amorphous In-Ga-Zn oxide (In:Ga:Zn = 1:3:2), O atom (bonded to 3 Ga and 1 Zn at 1.88 to 2.21 Å), defect-free, quenched sample 7
functional: r2SCAN meta-GGA
remark: such values missed their lab check; a learned potential made the glass
¹⁷O quadrupole coupling constant (C_Q): -2.42 MHz
quadrupolar asymmetry parameter ηQ: 0.68

amorphous InGaZnO4 (cooled at 3 K/ps), O atom (bonded to 1 In, 1 Ga and 2 Zn at 1.89 to 2.17 Å), defect-free, quenched sample 5
functional: HSE06 on r²SCAN geometries
remark: such values missed their lab check; a learned potential made the glass
¹⁷O quadrupole coupling constant (C_Q): -2.72 MHz

amorphous In-Ga-Zn oxide (In:Ga:Zn = 2:1:3), O atom (bonded to 4 Zn; 2.68 Å from the defect) at interstitial H (charge -1; as H on metal; nearest metals Ga at 1.7 Å, Zn at 2.0 Å, Zn at 2.4 Å, Zn at 2.8 Å and Zn at 3.2 Å)
functional: HSE06 on r²SCAN geometries
remark: such values missed their lab check; a learned potential made the glass; usually not the lowest form at this charge
¹⁷O quadrupole coupling constant (C_Q): 2.05 MHz

a-InZnO (In:Zn = 1:3), O atom (bonded to 3 In; to 4 In without the defect; 2.74 Å from the defect) at an O vacancy holding two H (charge 0; as two H on metals; the missing O was bonded to 2 In and 2 Zn; nearest metals Zn at 1.9 Å, Zn at 2.3 Å, In at 2.4 Å, In at 2.6 Å and Zn at 2.7 Å)
functional: r2SCAN meta-GGA
remark: such values missed their lab check; a learned potential made the glass; includes a lasting rearrangement of the glass
¹⁷O quadrupole coupling constant (C_Q): -4.23 MHz
quadrupolar asymmetry parameter ηQ: 0.69

a-In–Ga–Zn–O with cation ratio In:Ga:Zn = 2:1:1, O atom (bonded to 1 In and 2 Ga; 3.23 Å from the defect) at interstitial H (charge -1; as H on metal; nearest metals Ga at 1.7 Å, Ga at 1.7 Å, Ga at 2.8 Å, Ga at 3.1 Å and Zn at 3.3 Å)
functional: LAK on r²SCAN geometries
remark: such values missed their lab check; a learned potential made the glass; usually not the lowest form at this charge
¹⁷O quadrupole coupling constant (C_Q): 4.86 MHz

amorphous In-Ga oxide (In:Ga = 1:1), O atom (bonded to 2 In and 1 Ga; 3.07 Å from the defect) at an O vacancy (charge 0; the missing O was bonded to 4 In; nearest metals In at 1.7 Å, In at 2.1 Å, In at 2.5 Å, In at 2.6 Å and Ga at 3.8 Å)
functional: HSE06 on r²SCAN geometries
remark: such values missed their lab check; a learned potential made the glass; includes a lasting rearrangement of the glass
¹⁷O quadrupole coupling constant (C_Q): 4.40 MHz

a-GaZnO (Ga:Zn = 1:2), O atom (bonded to 1 Ga and 2 Zn; 3.02 Å from the defect) at interstitial H (charge -1; as H on metal; nearest metals Ga at 1.5 Å, Zn at 2.2 Å, Zn at 2.3 Å, Zn at 2.9 Å and Zn at 3.4 Å)
functional: LAK on r²SCAN geometries
remark: such values missed their lab check; a learned potential made the glass; usually not the lowest form at this charge
¹⁷O quadrupole coupling constant (C_Q): -3.47 MHz

a-In–Ga–Zn–O with cation ratio In:Ga:Zn = 2:1:2, O atom (bonded to 1 In, 1 Ga and 2 Zn; 2.81 Å from the defect) at an O vacancy (charge +2; the missing O was bonded to 1 Ga and 3 Zn; nearest metals Ga at 2.1 Å, Zn at 2.2 Å, Zn at 2.3 Å, Zn at 2.7 Å and Zn at 3.2 Å)
functional: LAK on r²SCAN geometries
remark: such values missed their lab check; a learned potential made the glass; includes a lasting rearrangement of the glass
¹⁷O quadrupole coupling constant (C_Q): -2.47 MHz

a-InGaO (In:Ga = 2:1), O atom (bonded to 2 In and 1 Ga; 3.16 Å from the defect) at an O vacancy holding one H (charge +1; as H on metal; the missing O was bonded to 1 In and 2 Ga; nearest metals Ga at 2.1 Å, Ga at 2.5 Å, In at 3.1 Å, Ga at 3.2 Å and Ga at 3.6 Å)
functional: LAK on r²SCAN geometries
remark: such values missed their lab check; a learned potential made the glass
¹⁷O quadrupole coupling constant (C_Q): 4.53 MHz

glassy In2O3, O atom (bonded to 4 In; 3.37 Å from the defect) at interstitial H (charge +1; as a hydroxyl; nearest metals In at 2.9 Å, In at 2.9 Å, In at 2.9 Å, In at 3.1 Å and In at 3.1 Å)
functional: r2SCAN meta-GGA
remark: such values missed their lab check; a learned potential made the glass; the sign means little, as η is near 1
¹⁷O quadrupole coupling constant (C_Q): 2.38 MHz
quadrupolar asymmetry parameter ηQ: 0.95

a-InZnO (In:Zn = 1:1), O atom (bonded to 2 In and 3 Zn; 3.11 Å from the defect) at interstitial H (charge -1; as H on metal; nearest metals Zn at 1.6 Å, Zn at 1.8 Å, In at 2.6 Å, In at 2.8 Å and Zn at 3.2 Å)
functional: HSE06 on r²SCAN geometries
remark: such values missed their lab check; a learned potential made the glass; usually not the lowest form at this charge; includes a lasting rearrangement of the glass
¹⁷O quadrupole coupling constant (C_Q): 1.73 MHz

a-In–Ga–Zn–O with cation ratio In:Ga:Zn = 1:3:6, O atom (bonded to 2 Ga and 2 Zn; 3.27 Å from the defect) at an O vacancy holding one H (charge +1; as H on metal; the missing O was bonded to 1 Ga and 2 Zn; nearest metals Ga at 1.8 Å, Zn at 1.9 Å, Zn at 2.3 Å, Zn at 2.6 Å and Ga at 3.3 Å)
functional: HSE06 on r²SCAN geometries
remark: such values missed their lab check; a learned potential made the glass
¹⁷O quadrupole coupling constant (C_Q): 3.13 MHz

a-In–Ga–Zn–O with cation ratio In:Ga:Zn = 10:1:1, O atom (bonded to 3 In; 2.63 Å from the defect) at interstitial H (charge -1; as H on metal; nearest metals In at 1.8 Å, In at 2.1 Å, In at 2.8 Å, In at 2.8 Å and In at 2.8 Å)
functional: HSE06 on r²SCAN geometries
remark: such values missed their lab check; a learned potential made the glass; usually not the lowest form at this charge; the sign means little, as η is near 1
¹⁷O quadrupole coupling constant (C_Q): -4.84 MHz

a-In–Ga–Zn–O with cation ratio In:Ga:Zn = 3:1:1, O atom (bonded to 2 In and 1 Ga at 1.81 to 2.14 Å), defect-free, quenched sample 2
functional: LAK on r²SCAN geometries
remark: such values missed their lab check; a learned potential made the glass
¹⁷O quadrupole coupling constant (C_Q): 3.11 MHz

a-GaZnO (Ga:Zn = 2:1), O atom (bonded to 3 Ga; 3.10 Å from the defect) at an O vacancy holding one H (charge -1; as H on metal; the missing O was bonded to 3 Ga; nearest metals Ga at 1.4 Å, Ga at 1.6 Å, Ga at 2.2 Å, Ga at 3.4 Å and Zn at 3.4 Å)
functional: LAK on r²SCAN geometries
remark: such values missed their lab check; a learned potential made the glass; metals trap two of the electrons, and in HSE06 such forms are almost never as stable as charge +1
¹⁷O quadrupole coupling constant (C_Q): 5.68 MHz

amorphous In-Ga-Zn oxide (In:Ga:Zn = 1:4:1), O atom (bonded to 3 Ga; 3.98 Å from the defect) at an O vacancy (charge 0; the missing O was bonded to 1 In and 1 Ga; nearest metals Ga at 1.6 Å, In at 1.7 Å, Ga at 2.8 Å, Zn at 3.0 Å and Ga at 3.7 Å)
functional: LAK on r²SCAN geometries
remark: such values missed their lab check; a learned potential made the glass
¹⁷O quadrupole coupling constant (C_Q): 4.97 MHz